Hf3Zr2N5 in C2/m (-2.4% uniaxial strain along [001]) was studied in optB88-vdW (remark: doubtful: it includes the strain energy of another functional's geometry), where its E_strained − E_unstrained equals 12.87 meV per atom.

Ti6AlSiC4 in P-6m2 (+2% uniaxial strain along [1-100]) was studied in DFT (PBE), where its D(E) averaged from about 0.4 eV below to about 0.4 eV above EF equals 0.324 states/eV per atom, its E_strained − E_unstrained equals 4.700 meV per atom and its axial stress under uniaxial loading (tensile positive) equals 6.183 GPa.

AuNi2 in I4/mmm (spins alternating (100) planes) was studied in DFT (PBE) (remark: doubtful), where its D(E) averaged from about 0.4 eV below to about 0.4 eV above EF equals 1.457 states/eV per atom.

Ta2O5 (tantalum oxide) in Pmm2 (-3% (001) biaxial strain, out-of-plane dimension fixed) was studied in DFT (PBE), where its harmonic average of the effective mass of holes over crystal directions equals 1.962 m_0, its E_strained − E_unstrained equals 34.28 meV per atom and its average in-plane normal stress (+ tensile, − compressive) equals -14.63 GPa.